{"compound": "CdZnO2", "space_group": "#122", "method": "HSE06", "cell volume per atom [Å3/atom]": 13.9}
{"compound": "Cs12O3Te2", "space_group": "#11", "method": "r2SCAN+rVV10", "cell volume per atom [Å3/atom]": 47.9}